## free-standing HfO₂ slab (parent phase: polar orthorhombic Pca21, orientation: (011), cation layers: 8), bulk P ∥ c, 1×2 cell, 3 × [OH⁻(ads) on the +P face, H⁺(ads) on the −P face] per 74 Å² cell
one-shot HSE06 on r2SCAN+rVV10 orbitals and geometries results
remark: not checked against measurements; it may have no barrier to the lower form; sensitive to the arrangement of H; only metastable; the k-mesh can miss a band edge
ionisation energy (polarization's positive face): 8.06 eV
ionisation energy (polarization's negative face): 5.83 eV
electron affinity (polarization's positive face): 3.68 eV
electron affinity (polarization's negative face): 1.45 eV
theoretical band gap (counting any surface states): 4.38 eV

## a free-standing (101) film of 7 cation layers cut from monoclinic (P21/c) ZrO2, bare
one-shot HSE06 on r2SCAN+rVV10 orbitals and geometries results
remark: this method missed its lab check; the k-mesh can miss a band edge
ionisation energy (from the bulk band edge, mean of both faces): 6.96 eV

## free-standing Hf₀.₅Zr₀.₅O₂ slab (parent phase: polar orthorhombic Pca21, orientation: (011), cation layers: 8), P ∥ c, alternating Hf/Zr planes, 1×2 cell, 1 adsorbed F⁻ (+ face) and 1 O → F (− face) per 75 Å²
r2SCAN+rVV10 results
remark: not checked against measurements; the k-mesh can miss a band edge
ionisation energy (polarization's positive face): 6.91 eV
ionisation energy (polarization's negative face): 7.13 eV
electron affinity (polarization's positive face): 3.06 eV
electron affinity (polarization's negative face): 3.27 eV
theoretical band gap (counting any surface states): 3.85 eV